Simulation summary

ωB97M-V/C-PCM//B3LYP-D4 run on aqueous cleavage of the Si-C bond of SiF₃-C₆H₅ (a cluster model of a low-k film, as made or after a plasma) by HF₂⁻, with 3 extra explicit water molecules and 1 M etchant, via an associative route (remark: this method missed its lab check) finished: ΔG‡(25 °C, largest rise from reactants or any earlier minimum) = 86.0 kJ mol⁻¹, log10 of the pseudo-first-order Eyring rate constant per bond in s⁻¹ at 25 °C and 1 mol/L etchant = -2.3
DLPNO-CCSD(T)/CBS//B3LYP-D4 plus ωB97M-V/SMD solvation run on the aqueous cleavage of the Si-N bond of SiF3-N(CH3)SiH3 (a cluster model of SiCN) by water, 3 further explicit waters, in pure water, associative path (remark: this method missed its lab check; ωB97M-V's Si-N barriers are far below those from measured etch rates) finished: ΔG‡(25 °C, largest rise from reactants or any earlier minimum) = 55.6 kJ mol⁻¹, log10 k (Eyring, per bond, k in s⁻¹, 25 °C, pure water) = 3.1
ωB97M-V/SMD//B3LYP-D4 run on germanium–fluorine bond cleavage in Ge(OH)₃-F by HF under aqueous conditions, with 3 extra explicit water molecules and 1 M etchant, via an associative route other than the lowest route identified (remark: this method missed its lab check) finished: ΔG‡(25 °C, largest rise from reactants or any earlier minimum) = 38.2 kJ mol⁻¹
LC-ωPBE-D3(BJ)/SMD//B3LYP-D4 run on reaction Si(SiH₃)(OH)₂-SiH₃ + HF (Si-Si cleavage, aqueous, Si cluster model), with 4 extra explicit water molecules and 1 M etchant, via an associative route (remark: this method missed its lab check) finished: ΔG‡(25 °C, largest rise from reactants or any earlier minimum) = 90.0 kJ mol⁻¹, log10 of the pseudo-first-order Eyring rate constant per bond in s⁻¹ at 25 °C and 1 mol/L etchant = -3.0
LC-ωPBE-D3(BJ)/SMD//B3LYP-D4 run on aqueous cleavage of the Si-H bond of SiH-H on an edge of a ten-atom cage cut from silicon and capped with H, as on a (100) face (a cluster model of silicon) by water (helped by NH3), with 3 extra explicit water molecules and 1 M etchant, via an associative route (remark: this method missed its lab check) finished: ΔG‡(25 °C, largest rise from reactants or any earlier minimum) = 91.1 kJ mol⁻¹, log10 of the pseudo-first-order Eyring rate constant per bond in s⁻¹ at 25 °C and 1 mol/L etchant = -3.2
LC-ωPBE-D3(BJ)/SMD//B3LYP-D4 run on the aqueous cleavage of the In-O bond of In(OH)F(H2O)-OIn(OH)2(H2O) (a cluster model of In2O3) by acid hydrolysis with H3O⁺, 3 further explicit waters, etchant at 1 mol/L, hydrolysis (remark: this method missed its lab check; the metal has fewer neighbors than in many solids, so may react far more easily than its film; the metal may hold too few waters; ωB97M-V's barriers on metals are below measured ones; forms with a further bridge, which can be much lower, were left out) finished: ΔG‡(25 °C, largest rise from reactants or any earlier minimum) = 38.7 kJ mol⁻¹, log10 of the pseudo-first-order Eyring rate constant per bond in s⁻¹ at 25 °C and 1 mol/L etchant = 6.0
ωB97M-V/C-PCM//B3LYP-D4 run on aqueous oxidation of the Si-B bond of SiH2(OH)-BH3⁻ (a cluster model of boron-doped silicon) by H2O2 with HCl, 3 extra waters included explicitly, relative to the preassociated etchant at 1 M, single-step oxidation path (remark: this method missed its lab check; another of the molecules may react from a side branch more easily; a lower path may exist) finished: ΔG‡(25 °C, largest rise from reactants or any earlier minimum, incl. off-path) = 125.6 kJ mol⁻¹, log10 of the reaction rate per bond in 1/s from the Eyring equation at 25 °C with the preassociated etchant complex at 1 M = -9.2
LC-ωPBE-D3(BJ)/SMD//B3LYP-D4 run on aqueous cleavage of the Si-O bond of Si-OH at a bridgehead of the cage Si(OSiH2O)3SiH (a cluster model of SiO2) by water (helped by H3PO4), with 3 extra explicit water molecules and 1 M etchant, via an associative route other than the lowest route identified (remark: this method missed its lab check) finished: ΔG‡(25 °C, largest rise from reactants or any earlier minimum) = 78.7 kJ mol⁻¹
r²SCAN-D4/SMD//B3LYP-D4 run on the aqueous cleavage of the Si-F bond of Si(SiH3)3-F (a cluster model of silicon after a halogen's etch) by water, 1 further explicit water, in pure water, an alternative to the lowest path found, associative path (remark: this method missed its lab check) finished: ΔG‡(25 °C, largest rise from reactants or any earlier minimum) = 107.1 kJ mol⁻¹
LC-ωPBE-D3(BJ)/SMD//B3LYP-D4 run on Si–O bond cleavage in Si(OH)F₂-OSiH₃ (a cluster model of SiO₂) by H₃PO₄ in aqueous solution, with 4 extra explicit water molecules and 1 M etchant, via an associative route (remark: this method missed its lab check) finished: ΔG‡(25 °C, largest rise from reactants or any earlier minimum) = 50.7 kJ mol⁻¹, log10 of the pseudo-first-order Eyring rate constant per bond in s⁻¹ at 25 °C and 1 mol/L etchant = 3.9
r²SCAN-D4/SMD//B3LYP-D4 run on NH₃-promoted aqueous hydrolysis of the Si-Si bond of SiH₂(OH)-SiH₃ (Si cluster model), with 3 extra explicit water molecules and 1 M etchant, via an associative route (remark: this method missed its lab check) finished: ΔG‡(25 °C, largest rise from reactants or any earlier minimum) = 51.0 kJ mol⁻¹, log10 of the pseudo-first-order Eyring rate constant per bond in s⁻¹ at 25 °C and 1 mol/L etchant = 3.9
ωB97M-V/SMD//B3LYP-D4 run on aqueous cleavage of the Sn-O bond of Sn(OH)3-OGa(OH)2(H2O) (a cluster model of an oxide of In, Ga, Zn or Sn, such as IGZO or ITO) by acid hydrolysis with H3O⁺, microsolvated by 3 additional H2O, c(etchant) = 1 mol/L, bond hydrolysis (remark: this method missed its lab check; the metal has fewer neighbors than in many solids, so may react far more easily than its film; the metal may hold too few waters; ωB97M-V's barriers on metals are below measured ones; forms with a further bridge, which can be much lower, were left out) finished: ΔG‡(25 °C, largest rise from reactants or any earlier minimum) = 51.3 kJ mol⁻¹, log10 of the pseudo-first-order Eyring rate constant per bond in s⁻¹ at 25 °C and 1 mol/L etchant = 3.8
r²SCAN-D4/SMD//B3LYP-D4 run on aqueous Si-N bond scission in Si(NHSiH₃)₂(OH)-NHSiH₃ (a cluster representing silicon nitride) by H₃PO₄ in the presence of H₃O⁺, 3 additional explicit water molecules, 1 M preassociated etchant, alternative associative pathway, not the lowest path found (remark: this method missed its lab check; ωB97M-V's Si-N barriers are far below those from measured etch rates) finished: ΔG‡(25 °C, largest rise from reactants or any earlier minimum) = 48.2 kJ mol⁻¹
r²SCAN-D4/SMD//B3LYP-D4 run on aqueous cleavage of the Si-N bond of Si(OSi(OH)3)(OH)2-NHSiH3 (a cluster model of nitride with silica on it) by OH⁻ with N(CH3)4⁺, microsolvated by 3 additional H2O, c(preassociated etchant) = 1 mol/L, associative path (remark: this method missed its lab check; ωB97M-V's Si-N barriers are far below those from measured etch rates) finished: ΔG‡(25 °C, largest rise from reactants or any earlier minimum) = 48.7 kJ mol⁻¹, log10 of the reaction rate per bond in 1/s from the Eyring equation at 25 °C with the preassociated etchant complex at 1 M = 4.3
ωB97M-V/SMD//B3LYP-D4 run on aqueous oxidation of the Si-P bond of SiH2(OH)-PH2 (a cluster model of phosphorus-doped silicon) by H2SO5, 3 additional explicit waters, 1 M preassociated etchant, alternative (not the lowest) path, multistep oxidation (remark: this method missed its lab check) finished: ΔG‡(25 °C, largest rise from reactants or any earlier minimum) = 91.0 kJ mol⁻¹
ωB97M-V/SMD//B3LYP-D4 run on aqueous-phase OH⁻ attack cleaving the Ge–N linkage of the GeF₃-NH₂ cluster representing an oxidized germanium nitride surface, with 3 extra explicit water molecules and 1 M etchant, via an associative route (remark: this method missed its lab check) finished: ΔG‡(25 °C, largest rise from reactants or any earlier minimum) = 45.6 kJ mol⁻¹, log10 of the pseudo-first-order Eyring rate constant per bond in s⁻¹ at 25 °C and 1 mol/L etchant = 4.8
r²SCAN-D4/SMD//B3LYP-D4 run on aqueous cleavage of the Si-O bond of Si(OH)-O at a corner of the cube Si8O12, whose other corners bear H (a cluster model of SiO2) by HF with H3O⁺, 3 additional explicit water molecules, 1 M preassociated etchant, alternative associative pathway, not the lowest path found (remark: this method missed its lab check) finished: ΔG‡(25 °C, largest rise from reactants or any earlier minimum) = 72.0 kJ mol⁻¹
ωB97M-V/C-PCM//B3LYP-D4 run on Si nitride Si-N scission by H₃PO₄ (Si(NH₂)₃-NH₂ cluster, aqueous phase), with 4 extra explicit water molecules and 1 M etchant, via an associative route (remark: this method missed its lab check; ωB97M-V's Si-N barriers are far below those from measured etch rates) finished: ΔG‡(25 °C, largest rise from reactants or any earlier minimum) = 56.8 kJ mol⁻¹, log10 of the pseudo-first-order Eyring rate constant per bond in s⁻¹ at 25 °C and 1 mol/L etchant = 2.8
PBE0-D3(BJ)/SMD//B3LYP-D4 run on reaction of the HF₂⁻ anion with NbO(OH)₂–ONbO(OH)₂ (model compound for Nb₂O₅) that cleaves the Nb–O linkage in water, +3 explicit H₂O, c(etchant) = 1 mol/L, metal first coordinates the entering group, alternative to the most favorable path found (remark: this method missed its lab check; rough, as a constrained structure stands in for a saddle; the metal has fewer neighbors than in many solids, so may react far more easily than its film; the metal may hold too few waters; ωB97M-V's barriers on metals are below measured ones; forms with a further bridge, which can be much lower, were left out) finished: ΔG‡(25 °C, largest rise from reactants or any earlier minimum) = 54.6 kJ mol⁻¹
LC-ωPBE-D3(BJ)/SMD//B3LYP-D4 run on OH⁻-induced rupture of the Si–C bond of SiF₃-CH₂Si(OH)₃ (a molecular model of SiC or SiCO) in aqueous media, with 3 extra explicit water molecules and 1 M etchant, via an associative route (remark: this method missed its lab check) finished: ΔG‡(25 °C, largest rise from reactants or any earlier minimum, incl. off-path) = 139.2 kJ mol⁻¹, log10 of the pseudo-first-order Eyring rate constant per bond in s⁻¹ at 25 °C and 1 mol/L etchant = -11.6
ωB97M-V/C-PCM//B3LYP-D4 run on Si–N bond-breaking reaction between HF₂⁻ and a cluster mimicking silicon nitride (Si(NH₂)₃-NH₂) under aqueous conditions, with 6 extra explicit water molecules and 1 M etchant, via an associative route (remark: this method missed its lab check; ωB97M-V's Si-N barriers are far below those from measured etch rates) finished: ΔG‡(25 °C, largest rise from reactants or any earlier minimum) = 39.9 kJ mol⁻¹, log10 of the pseudo-first-order Eyring rate constant per bond in s⁻¹ at 25 °C and 1 mol/L etchant = 5.8
LC-ωPBE-D3(BJ)/SMD//B3LYP-D4 run on aqueous oxidation of the Ge-Ge bond of Ge(OH)2-Ge on an edge of a ten-atom cage cut from germanium and capped with H, as on a (100) face (a cluster model of germanium) by HO2⁻, stepwise oxidative pathway, 1 M etchant, 3 added explicit waters (remark: this method missed its lab check; ωB97M-V's barriers for Ge and SiGe are far above those from measured etch rates) finished: ΔG‡(25 °C, largest rise from reactants or any earlier minimum) = 94.0 kJ mol⁻¹, log10 of the pseudo-first-order Eyring rate constant per bond in s⁻¹ at 25 °C and 1 mol/L etchant = -3.7
ωB97M-V/C-PCM//B3LYP-D4 run on HF₂⁻-induced Si–O bond scission in Si(CH₃)F₂–OSiH₃ (low-k OSG cluster model) in aqueous solution, with 3 extra explicit water molecules and 1 M etchant, via an associative route (remark: this method missed its lab check; the vibrations don't confirm a saddle) finished: ΔG‡(25 °C, largest rise from reactants or any earlier minimum) = 57.4 kJ mol⁻¹, log10 of the pseudo-first-order Eyring rate constant per bond in s⁻¹ at 25 °C and 1 mol/L etchant = 2.7
ωB97M-V/C-PCM//B3LYP-D4 run on In–As bond cleavage in In(OH)₂(H₂O)-AsH₂ (a cluster model of InAs) by HF in aqueous solution, +2 explicit H₂O, c(etchant) = 1 mol/L, metal first coordinates the entering group, alternative to the most favorable path found (remark: this method missed its lab check; rough, as a constrained structure stands in for a saddle; the metal has fewer neighbors than in many solids, so may react far more easily than its film; the metal may hold too few waters; ωB97M-V's barriers on metals are below measured ones) finished: ΔG‡(25 °C, largest rise from reactants or any earlier minimum) = 117.9 kJ mol⁻¹
ωB97M-V/SMD//B3LYP-D4 run on SiF₂-Si bond along an edge of a ten-atom silicon cage with H caps, as on Si(100), under aqueous H₂O₂/HCl oxidation, +3 explicit H2O, [preassociated etchant] = 1 M, stepwise oxidation (remark: this method missed its lab check) finished: ΔG‡(25 °C, largest rise from reactants or any earlier minimum) = 72.7 kJ mol⁻¹, log10 of the reaction rate per bond in 1/s from the Eyring equation at 25 °C with the preassociated etchant complex at 1 M = 0.1